| compound | space group | theory | mean bond length between the Ge site and its 4 nearest neighbours [Å] |
|---|---|---|---|
| ordered Ge0.25Si0.75 | C2/m, No. 12 | DFT (r2SCAN) | 2.409 |
| ordered Ge0.5Si0.5O2 | P2, No. 3 | DFT (PBEsol) | 1.742 |
| GeSi5 | C2/m, No. 12 | DFT (PBEsol) | 2.394 |
| SiGe | Cm | DFT (PBE) | 2.449 |